DFT results

| compound | symmetry | functional | computed band-gap energy [eV] | experiment |
|---|---|---|---|---|
| inverse spinel Fe2TiO4 | Imma | PBE0 | 2.08 | Fe2TiO4 (Fd-3m): band gap = 2.12 eV |